Simulation summary

Formula; Functional; Remark; Result
GeO2 (10-11) (P3121)/Li3NbO4 (110) (I-43m) junction; r2SCAN+rVV10 with HSE06 band edges; -; "ΔEv (GeO2 relative to Li3NbO4) -1.19 eV; ΔEc (GeO2 relative to Li3NbO4) -1.24 eV"
HfZrO4 (001) (P-1) [baddeleyite (001)]/ZnS (110) (F-43m) junction, lattice match 2; r2SCAN+rVV10 with HSE06 band edges; -; "ΔEv (HfZrO4 relative to ZnS) -1.65 eV; ΔEc (HfZrO4 relative to ZnS) 0.317 eV"
Ge (100) (Fd-3m)/BaCu2O2 (001) (I41/amd) junction; r2SCAN+rVV10 with HSE06 band edges; -; "ΔEv (Ge relative to BaCu2O2) 1.63 eV; ΔEc (Ge relative to BaCu2O2) -0.285 eV"
Ba4Sb2O (001) (I4/mmm)/Ba2OTe (001) (P4/nmm) junction; r2SCAN+rVV10 with HSE06 band edges; -; "ΔEv (Ba4Sb2O relative to Ba2OTe) 1.07 eV; ΔEc (Ba4Sb2O relative to Ba2OTe) -0.391 eV"
SrNb2O6 (010) (P21/c)/Sb2S3 (100) (Pnma) junction; r2SCAN+rVV10 with HSE06 band edges; -; "ΔEv (SrNb2O6 relative to Sb2S3) -2.17 eV; ΔEc (SrNb2O6 relative to Sb2S3) 0.558 eV"
Fdd2 PtF4(100) on Fd-3m Si(110), fit 3; r2SCAN+rVV10 with HSE06 band edges; -; "ΔEv (PtF4 relative to Si) -0.432 eV; ΔEc (PtF4 relative to Si) 1.75 eV"
InP (110) (F-43m)/TiO2 (110) (P42/mnm) junction; r2SCAN+rVV10 with HSE06 band edges; -; "ΔEv (InP relative to TiO2) 1.52 eV; ΔEc (InP relative to TiO2) -0.468 eV"
Fm-3m SrO(100) on Pn-3m Cu2O(110); r2SCAN+rVV10 with HSE06 band edges; -; "ΔEv (SrO relative to Cu2O) -1.19 eV; ΔEc (SrO relative to Cu2O) 1.64 eV"
P42/nmc ZrO2(001) on Fm-3m SrO(100); r2SCAN+rVV10 with HSE06 band edges; -; "ΔEv (ZrO2 relative to SrO) -1.68 eV; ΔEc (ZrO2 relative to SrO) -0.765 eV"
Sc2Se3 (001) (Fddd)/RbLaO2 (10-14) (R-3m) junction, lattice match 3; r2SCAN+rVV10 with HSE06 band edges; -; "ΔEv (Sc2Se3 relative to RbLaO2) 2.26 eV; ΔEc (Sc2Se3 relative to RbLaO2) -1.24 eV"
La2O3 (0001) (P-3m1)/RbErO2 (10-14) (R-3m) junction, lattice match 2; r2SCAN+rVV10 with HSE06 band edges; 4f levels left out; "ΔEv (La2O3 relative to RbErO2) -0.0932 eV; ΔEc (La2O3 relative to RbErO2) 0.0913 eV"
Pcca BiGaO3(100) on Ibam Ba2ZnSb2(010); r2SCAN+rVV10 with HSE06 band edges; -; "ΔEv (BiGaO3 relative to Ba2ZnSb2) -2.29 eV; ΔEc (BiGaO3 relative to Ba2ZnSb2) 0.0391 eV"